YCd₂BiO₆ (space group R3), Ti-on-Bi substitution (Ti_Bi), substituted fraction x = 1/4; HSE; net spin moment of the cell 1 μB; largest spin moment on one atom 0.248 μB
ZnN₆ (space group C2), Cl-on-Zn substitution (Cl_Zn), 12.5% Cl substitution; r²SCAN+D3(BJ)-ATM; net spin moment of the cell 1 μB; largest spin moment on one atom 0.145 μB
ordered VW₀.₅Mo₀.₅Te₄ (space group P3m1), neutral Mo monovacancy (v_Mo), supercell of 48 atoms; r²SCAN (remark: doubtful); net spin moment of the cell 8.005 μB
chalcopyrite ZnSiP2 (space group I-42d), Na substituting for Zn, 1 in 8; r²SCAN; net spin moment of the cell 1 μB; largest spin moment on one atom 0.119 μB
AlVO4 (space group Pnc2), neutral O vacancy (next to 1 Al and 1 V), 24-atom cell; GGA-PBEsol; net spin moment of the cell 2 μB; largest spin moment on one atom 0.659 μB
Cs₃ReO₄ (space group Imm2), As-on-O substitution (As_O) (5-fold site), 25% As substitution; rev-vdW-DF2; net spin moment of the cell 1 μB; largest spin moment on one atom 0.569 μB
tetragonal SiS₂, In-on-Si substitution (In_Si), substituted fraction x = 1/16; GGA-PBEsol (remark: doubtful: the moment doesn't fit the electron count, so bands are partly filled on this k-mesh); net spin moment of the cell 0.730 μB; largest spin moment on one atom 0.054 μB
CrSi₂ (space group Fddd), neutral antisite Cr on the Si sublattice (Cr_Si), supercell of 36 atoms; r²SCAN (remark: doubtful); net spin moment of the cell 2 μB; largest spin moment on one atom 2.582 μB
BaFe2F8 (space group C2), O substituting for F (site 2 of 4), 1 in 24; r²SCAN; net spin moment of the cell 1 μB; largest spin moment on one atom 4.111 μB
cubic GaN, Cr-on-Ga substitution (Cr_Ga), 12.5% Cr substitution; LDA (VWN); net spin moment of the cell 2.984 μB; largest spin moment on one atom 2.411 μB
In2CrAlO6 (space group R3), Si substituting for Al, 1 in 4; r²SCAN+rVV10 (remark: doubtful: the moment doesn't fit the electron count, so bands are partly filled on this k-mesh); net spin moment of the cell 12.48 μB; largest spin moment on one atom 2.671 μB
TiRuO3 (space group P21/m), Cd substituting for Ti, 1 in 8; AM05+U (remark: doubtful: a missing or small moment may come from starting with too little spin, or none); net spin moment of the cell 0.000 μB; largest spin moment on one atom 0.002 μB